Computed values

bare Ru(0001), surface Ru atom (bonded to 9 Ru, and to N of the adsorbate; 0.1 Å above the adsorbate-free surface's top heavy atom) beside intact adsorbed HNEtMe, coverage 0.99 per nm²
functional: PBEsol ΔSCF on r2SCAN+rVV10 geometries
remark: its lab check passed, but had no case like this
Ru 3d5/2 binding energy (referenced to the Fermi level, calibrated to one measured line): 279.85 eV
Ru 3d5/2 relative binding energy (substrate line set to zero): -0.14 eV